First-principles data

crystal & space group & system & functional & result \\
\hline
ordered Mg$_{2}$Si$_{0.25}$Ge$_{0.75}$ & Pm-3m, no. 221 & P$_{Ge}$ center, 1/6 substitution & DFT-r2SCAN & computed largest E$_{g}$ near the Fermi energy 0.279 eV; computed energy gap between occupied and unoccupied states 0.000 eV \\
Zr$_{4}$NbC$_{5}$ & I4/mmm, no. 139 & W$_{Zr}$ center (site 2 of 2), 12.5% W-doped & DFT-r2SCAN & density of states N(E) averaged over approximately E$_{F}$ ± 0.4 eV 0.267 states/eV per atom \\